GeRhTe3 in R-3, no. 148, F_Te defect, Δμ at the growth limit of lowest defect ΔHf | r²SCAN+rVV10 with HSE06 band edges (remark: further charges may be stable) | formation energy with Fermi level at valence band top (charge +1): 1.75 eV | formation energy with Fermi level at valence band top (charge 0): 2.08 eV | formation energy with Fermi level at valence band top (charge -1): 2.37 eV
LuCo3B2 in P6/mmm, (11-20) surface, ending in half a plane of Co over LuCoB2 | r2SCAN | surface energy: 2.80 J/m²
Cu6La4MnS10(1-13) surface in P-1, no. 2, half a plane of S termination above half a plane of S and La | r2SCAN | moment within spheres of topmost atoms (Mn): 4.18 μB
VSe4 in C2/c, (010) surface, ending in Se over 2 Se, from the bulk band edges | r²SCAN+rVV10 | electron affinity: 4.07 eV